Computed values

Task: estimate the HSE06 ΔSCF on r2SCAN geometries result for substitutional bismuth on the lanthanum site (Bi_La) in A-type lanthanum oxide (charge -2, atom: Bi with 4 O at 2.34 to 2.48 Å, part of the defect) (remark: such values missed their lab check, which had only other elements; metastable, as the same atoms form a lower defect; the frozen core may make Bi's shifts too large).
Answer: ΔE_B(Bi 4f) relative to Bi_La (q = 0) -1.79 eV

Task: estimate the PBEsol ΔSCF on r2SCAN geometries result for a pair made of a bismuth substitutional and an indium substitutional (Bi_Si–In_Si) in diamond cubic silicon (charge 0, atom: Bi with 3 Si at 2.60 Å and 1 In at 2.79 Å, part of the defect) (remark: such values missed their lab check, which had only other elements; one k-point can split like atoms by about 0.3 eV; the frozen core may make Bi's shifts too large).
Answer: ΔE_B(Bi 4f) relative to Bi_Si (q = +1) -0.62 eV

Q: What does PBEsol ΔSCF on r2SCAN geometries give for substitutional bismuth on the boron site (Bi_B) in cubic boron arsenide (charge +2, atom: Bi with 4 As at 2.51 Å, part of the defect) (remark: such values missed their lab check, which had only other elements; one k-point can split like atoms by about 0.3 eV; the frozen core may make Bi's shifts too large; less sure, as charge may have moved towards the hole)?
A: The ΔE_B(Bi 4f) relative to Bi_B (q = 0) is 1.77 eV.